Simulation summary

DFT (LDA) gives Ga2AgCuSe4 [I-4] an average volume per atom of 22.1 A^3/atom.